Computed values

compound, system, theory, remark, result
Mo(110) clean surface, "reaction NH2* → NH* + H* (ligand's decomposition on a metal; following NH3 → NH2* + H), 1.12 nm² cell", r2SCAN+rVV10, -, activation energy barrier (Ea) 0.51 eV; backward reaction barrier 1.47 eV
intermediate of the gas-phase ligand exchange Pt(MeCp)(CH3)3 + AlCl3 → Pt(CH3)3Cl + Al(MeCp)Cl2, "singlet, with both the old and the new bonds", ωB97M-V//ωB97X-D3(BJ), not checked against measurements, "H_rel (298 K, separated reactants as zero) -88.9 kJ/mol"
"ZnMe2 adsorbed on bare Ge(100), with buckled dimers (p(2×2))", "coverage 0.78 per nm², reacted: split into ZnCH3 (on Ge) and CH3 (on Ge), 1 Zn-C bond opened", RPBE-D3//r2SCAN+rVV10, the same calculation in r2SCAN+rVV10 missed its lab check; other products may be lower, reactive adsorption energy from the gas (negative if exothermic) -1.52 eV
amorphous Ga-Zn-O with Ga:Zn = 1:5, "Zn atom (neighbours O at 1.91, 1.96 and 1.99 Å; nearest metal Zn at 2.83 Å; 1.89 Å from the defect) at an O vacancy (charge +1; the missing O was bonded to 1 Ga and 2 Zn; nearest metals Ga at 1.7 Å, Zn at 1.9 Å, Zn at 2.3 Å, Zn at 3.3 Å and Zn at 3.6 Å)", r2SCAN, a learned potential made the glass; the structure isn't a minimum in HSE06; this form is never the stable one in HSE06, local s spin magnetization inside the PAW sphere 0.013 electrons; p-orbital spin population in the atom's PAW sphere 0.024 electrons; d-projected spin population within the atomic PAW sphere 0.012 electrons
4-layer stack of BN in Ab Ca Ab Bc stacking, "sites lettered from the bottom, anions in capitals", rev-vdW-DF2 with spin-orbit coupling, not checked against measurements, valence band edge Ev relative to the upper vacuum level (at fractional position 0.98 along the line from Γ to K) -5.810 eV; wavefunction weight on layer 1 from the bottom at the valence band edge Ev 5 %; wavefunction weight on layer 2 from the bottom at the valence band edge Ev 93 %; wavefunction weight on layer 3 from the bottom at the valence band edge Ev 2 %; wavefunction weight on layer 4 from the bottom at the valence band edge Ev 0.00 %; conduction band edge at M with respect to the vacuum level above the slab -1.577 eV
an isolated pair of neutral Fe and Cd atoms, "lowest electronic state found, head-on collision, by centre-of-mass energy", scalar-relativistic PBE0, not checked against measurements, minimum approach distance at an energy of 1 eV 2.153 Å; minimum approach distance at an energy of 3 eV 1.927 Å; minimum approach distance at an energy of 10 eV 1.653 Å; minimum approach distance at an energy of 30 eV 1.385 Å; minimum approach distance at an energy of 100 eV 1.084 Å; minimum approach distance at an energy of 300 eV 0.832 Å
bare RuAl(110), "Cl atom (bonded to Mo, and to Ru of the surface; one of 4 alike) of intact adsorbed MoCl5, coverage 1.00 per nm²", PBEsol ΔSCF on r2SCAN+rVV10 geometries, "its lab check passed, but had no case like this; at best metastable, as a reacted form is lower", Fermi-referenced Cl 2p3/2 XPS binding energy calibrated to a single measured peak 198.44 eV
"benzene adsorbed on TiN(111), with a full layer of NH in the places of the next N", "coverage 1.08 per nm², intact", r2SCAN+rVV10, an idealized termination, deformation energy of the substrate 0.01 eV; adsorbate strain energy (distortion/interaction analysis) 0.00 eV; adsorbate-surface interaction energy relative to the deformed fragments -0.49 eV; non-local dispersion part of the adsorption energy -0.34 eV
"freestanding (011)-oriented Hf₀.₅Zr₀.₅O₂ thin film 10 cation layers thick, cut from the ferroelectric orthorhombic Pca2_1 phase", "polar axis c, Hf and Zr in alternate planes, bare", PBEsol on r2SCAN+rVV10 geometries, not checked against measurements; it may have no barrier to the lower form; only metastable, vacuum level difference between the polar faces (positive minus negative) -2.22 eV
amorphous In-Ga-Zn-O (In:Ga:Zn = 3:1:2), "In atom (neighbours O at 2.13, 2.16, 2.22, 2.26 and 2.36 Å; nearest metal Zn at 3.09 Å; 2.0 Å from the defect) with the most spin in its sphere at an O vacancy (charge +1; the missing O was bonded to 1 In and 2 Zn; nearest metals In at 2.0 Å, Zn at 2.1 Å, Zn at 2.2 Å, In at 3.3 Å and Ga at 3.5 Å)", r2SCAN, a learned potential made the glass; this form is never the stable one in HSE06, local s spin magnetization inside the PAW sphere 0.090 electrons; p-orbital spin population in the atom's PAW sphere 0.062 electrons; d-projected spin population within the atomic PAW sphere 0.006 electrons
the gas-phase silylation Rh(CH2CHCH2)3 + Si2H6 → Rh(CH2CHCH2)2(SiH3) + SiH3CH2CHCH2, -, ωB97M-V//ωB97X-D3(BJ), not checked against measurements, H(TS) − H(separated reactants) at 298 K on the singlet (S = 0) surface 38.2 kJ/mol
α-cristobalite SiO₂(101) terminated by 4.9 non-geminal single silanol groups per nm², "reaction O-SiMe2(NMe2)* + N2O → O-SiMe(NMe2)(OMe)* + N2 (oxidant's insertion; following O-H* + SiMe2(NMe2)2 → O-SiMe2(NMe2)* + HNMe2; the grafted Si is bonded to one O of the surface), 1.63 nm² cell", transition-state theory on ωB97M-V//r2SCAN+rVV10 with a CCSD(T) cluster correction, not checked against measurements, "log10 k (s⁻¹) for barrier crossing from the adsorbed state, 300 °C -11.6; log10 k (s⁻¹) for barrier crossing from the adsorbed state, 400 °C -8.0"